{"formula": "tetragonal Ca2LaSe", "sg": "No. 129", "xc": "r2SCAN", "remark": "the magnetic order is undecided", "maximum local magnetic moment [Bohr magnetons]": 0.09, "saturation magnetization [T]": 0.00, "abs(P(EF)) [%]": 0.00, "energy of the lowest non-ferromagnetic order relative to the ferromagnetic state [meV per magnetic atom]": -6}